lithium tetrachloroaluminate (P2_1/c); r2SCAN+rVV10; K0: 15 GPa
BiSeI (P3m1); r2SCAN meta-GGA; magnetic moment per atom: 0.00 μB/atom
Na3MoO3F3 (R3); DD-r2SCANH with spin-orbit coupling; lowest direct band-to-band transition energy minus band gap in DD-r2SCANH: 0.14 eV
rubidium lead fluoride (Cmcm); HSE06 hybrid DFT; computed Eg (direct): 5.19 eV